Simulation summary

MgZrBi2 (space group R-3m), +0.5% uniaxial strain along [0001] | PBEsol | density of states within about 0.2 eV of the Fermi level: 0.446 states/eV per atom | mean Fermi velocity: 4.862 10⁵ m/s | energy relative to the unstrained cell: 0.154 meV/atom | uniaxial stress, positive in tension: 0.214 GPa
Rh (space group Fm-3m), at a pressure of 10 GPa | PBE+SOC | density of states within about 0.2 eV of the Fermi level: 1.316 states/eV per atom | mean Fermi velocity: 5.924 10⁵ m/s